First-principles data

Crystal & System & Method & Remark & Result \\
\hline
reaction TiCpCl3* + H* → TiCl3* + CpH* on Al-terminated Al3Ti(110) precovered with 17.1 H per nm² & supercell area of 1.4 nm² & harmonic transition-state theory on optB88-vdW//rev-vdW-DF2 & the same calculation in rev-vdW-DF2 missed its lab check on clean surfaces' barriers; the layer rearranges into a higher form than its reference, and a lower one may exist; the barrier may be too high, as the path starts above the reactants' lowest state; the search may have missed a lower arrangement of the layer; a lower path, on which other bonds change too, may exist; the path may rise further; only an estimate, as no saddle converged; may be too fast, as any rise to the separated fragments isn't counted & base-10 logarithm of the per-site forward rate constant in s⁻¹ at 200 °C and unit coverages -22.3; base-10 logarithm of the per-site forward rate constant in s⁻¹ at 300 °C and unit coverages -15.9; base-10 logarithm of the per-site forward rate constant in s⁻¹ at 400 °C and unit coverages -11.5 \\
α-cristobalite SiO2(101) surface with 4.9 single silanol groups per nm² & band of the Si-O stretch of OH bonded to Si (mixed with the bend of OH bonded to Si; the lower in wavenumber of 2 such; 2 modes per cell) at the reacting site after the step O-H* + SiMe3(OEt) → O-SiMe2(OEt)* + CH4, 1.6 nm² surface cell & r2SCAN+rVV10 & such values missed their lab check in r2SCAN+rVV10; the product may have lower forms & ω_harm (lowest mode of the band) 909 cm^-1; upper end of the band's harmonic frequency range 932 cm^-1 \\
fluorinated bixbyite In2O3(111), F areal density 3.4 × 10¹⁴ cm⁻² & ligand transfer F* + HCOOH → HCOO* + HF, which hands HCOO to a top In atom (originally bonded to 3 O and 3 F), 1.78 nm² supercell & r2SCAN+rVV10 & the ligand ends on another atom & ZPE correction to the reaction energy (separated reactants → separated products) -0.10 eV \\
amorphous InZnO_x (In/Zn = 5/1) & O atom (bonded to 3 In at 2.12 to 2.19 Å), quenched structure 3, no defects & r2SCAN with semicore states & such values missed their lab check; a learned potential made the glass & oxygen-17 quadrupolar coupling C_Q 5.23 MHz \\
wurtzite gallium(III) nitride & pair made of a Ca substitutional on Ga and a Li substitutional on Ga (Ca_{Ga}–Li_{Ga}), charge -2, spin 1/2, about Cs symmetry, nucleus: N with 4 Ga at 1.93 to 1.97 Å, 2.91 Å from the atom with the most spin, mean of 2 alike & HSE & - & atomic p spin population ρp (PAW sphere) 0.022 electrons \\
single nickel adatom at an A-type step, with its square microfacet, on Ti(0001) & - & RPBE & - & step attachment energy at the ascending step edge, relative to the terrace (negative if bound to the step) -0.533 eV \\
a-InGaZnO4 surface at a coverage of 6.9 OH/nm² & band of the Si-H stretch of SiH3 bonded to O (the 2nd highest in wavenumber of 3 such; one mode per cell) at the reacting site before the step O-SiH3* + H2O → O-SiH2(OH)* + H2 (earlier: SiH3(NiPr2) binds at O-H and loses NiPr2 as HNiPr2), 1.2 nm² surface cell & GGA-PBEsol & not checked against measurements; one small patch, and a learned potential made the glass; rough, from few k-points & IR intensity per cell summed over both in-plane directions 56 km/mol \\
tetragonal rutile stannic oxide & vanadium substitutional on Sn, charge 0, spin 1/2, about D2h symmetry, nucleus: Sn with 6 O at 2.05 to 2.08 Å, 3.17 Å from the atom with the most spin, mean of 2 alike & PBEsol on HSE06 geometries & - & net spin within the atom's Voronoi cell 0.020 electrons \\